- ordered PbS0.5Se0.5 (No. 123), +3% strain along the [001] axis, no transverse cell relaxation: PBEsol (remark: without LO-TO splitting) maximum zone-center phonon frequency (no LO-TO splitting) 89 cm^-1
- TaTi2LaO8 (No. 119): MACE-MPA-0 (machine-learned potential) (remark: without LO-TO splitting) maximum zone-center phonon frequency (no LO-TO splitting) 860 cm^-1
- zinc-blende BeS, -3% uniaxial strain parallel to [001]: PBEsol+D3(BJ)-ATM (remark: without LO-TO splitting) maximum zone-center phonon frequency (no LO-TO splitting) 605 cm^-1
- Ir2P (No. 225): PBE (remark: without LO-TO splitting) maximum zone-center phonon frequency (no LO-TO splitting) 316 cm^-1